{"compound": "MgCoO2", "space_group": "Pmn21", "method": "HSE03", "theoretical bandgap [eV]": 2.5}
{"compound": "rock-salt ScN", "method": "PW91", "DOS within ~0.2 eV of EF [states/eV per atom]": 0.019}
{"compound": "SrFI", "space_group": "P63/mmc", "method": "DFT-PBEsol", "remark": "without LO-TO splitting", "top zone-centre optical mode [cm-1]": 261}
{"compound": "B3NPAs", "space_group": "P3m1", "method": "DFT-PBE", "compression modulus [GPa]": 169}
{"compound": "LiInRbKCl6", "space_group": "F-43m", "method": "DFT-PBEsol", "theoretical bandgap [eV]": 2.9}
{"compound": "MoSeTe", "space_group": "P3m1", "system": "+1.5% (0001) biaxial strain", "method": "PBE+D3(BJ)", "a [Å]": 3.436, "length of lattice vector c [Å]": 26.26, "density [g/cm3]": 7.485, "nearest-neighbor distance averaged over all atoms [Å]": 2.621, "smallest first-neighbour distance of molybdenum [Å]": 2.552, "distance from molybdenum to the furthest atom in its first coordination sphere [Å]": 2.715}
{"compound": "WMo3Se8", "space_group": "P-6m2", "system": "+0.5% uniaxial strain along [1-100]", "method": "HSE06@PBE", "theoretical Eg^dir [eV]": 1.965}
{"compound": "ZrSnGeSi3N8", "space_group": "R3m", "method": "DFT-PBEsol", "effective mass of electrons [m₀]": 0.23}
{"compound": "NiCoFe2", "space_group": "P4/mmm", "method": "EAM (force field)", "second-order elastic constant C44 [GPa]": 116.1, "ν_VRH": 0.345}
{"compound": "LaBiScAlO6", "space_group": "P4/n", "method": "DFT-PBEsol", "theoretical bandgap [eV]": 2.6}
{"compound": "PtCrO2", "space_group": "C2/m", "system": "+2% (010) biaxial strain, out-of-plane dimension fixed", "method": "DFT-PBEsol", "E_strain [meV atom⁻¹]": 16.02, "average in-plane stress (tensile positive) [GPa]": 11.39}
{"compound": "Tl3SbTe3", "space_group": "R3m", "system": "shear strain of +4.5% between the [1-100] and [0001] directions", "method": "DFT-PBE", "nearest-neighbor distance averaged over all atoms [Å]": 3.050, "smallest first-neighbour distance of antimony [Å]": 2.831, "distance from antimony to the furthest atom in its first coordination sphere [Å]": 2.831}
{"compound": "AuPd", "space_group": "Imm2", "method": "DFT-r2SCAN", "remark": "doubtful: the average over energy may be far from the value at the Fermi level itself, and can even change the other way", "DOS within ~0.4 eV of EF [states/eV per atom]": 0.658}
{"compound": "MnSiSb2", "space_group": "P3m1", "system": "+3% (0001) biaxial strain", "method": "DFT-PBEsol", "magnetization M [μB/atom]": 0.9}
{"compound": "Al5RuNi", "space_group": "R3m", "method": "PET-OMat-S (machine-learned potential)", "remark": "without LO-TO splitting", "top zone-centre optical mode [cm-1]": 358}
{"compound": "AlCoIr2", "space_group": "P3m1", "method": "DFT-PBEsol", "DOS within ~0.2 eV of EF [states/eV per atom]": 1.121, "mean Fermi speed [10⁵ m/s]": 2.693, "spin polarization P close to the Fermi level [%]": -7.56, "highest spin moment of any atom [μB]": 1.049, "orientationally averaged unscreened plasma frequency [eV]": 4.907, "Drude plasma frequency for light polarized in the basal plane [eV]": 5.234}
{"compound": "CuAu-type NbIr", "method": "DFT-PBEsol", "DOS within ~0.4 eV of EF [states/eV per atom]": 0.813}
{"compound": "NbVTiN3", "space_group": "P3m1", "method": "PET-OMat-S (machine-learned potential)", "arithmetic mean of the Voigt and Reuss shear moduli [GPa]": 123.2, "isotropic Young's modulus in the Voigt–Reuss–Hill (VRH) scheme [GPa]": 321.3, "second-order elastic constant C11 [GPa]": 434.2, "second-order elastic constant C12 [GPa]": 169.7, "second-order elastic constant C13 [GPa]": 215.3, "second-order elastic constant C33 [GPa]": 385.2}
{"compound": "AlGa5P6", "space_group": "C222", "method": "DFT-PBEsol", "remark": "without LO-TO splitting", "top zone-centre optical mode [cm-1]": 441}
{"compound": "Ni3Fe2", "space_group": "R-3m", "system": "+1.5% (0001) biaxial strain, out-of-plane dimension fixed", "method": "DFT-PBEsol", "nearest-neighbor distance averaged over all atoms [Å]": 2.469, "smallest first-neighbour distance of nickel [Å]": 2.465, "distance from nickel to the furthest atom in its first coordination sphere [Å]": 2.504}
{"compound": "ZnGdPO", "space_group": "R-3m", "system": "uniaxial [1-100] strain of +0.5%", "method": "DFT-PBEsol", "volume per atom [Å³ per atom]": 16}
{"compound": "Ti2TaZrSi4", "space_group": "Cmmm", "method": "optB88-vdW", "formation energy per atom [eV per atom]": -0.4}
{"compound": "ordered LiCl0.8Br0.2", "space_group": "I4/mmm", "system": "4 GPa", "method": "HSE03", "theoretical bandgap [eV]": 7.2}
{"compound": "ordered W0.75Mo0.25Si2", "space_group": "P2/m", "method": "DFT-PBEsol", "frequency of the lowest Γ-point optical mode (negative values denote imaginary frequencies) [cm-1]": 147.8}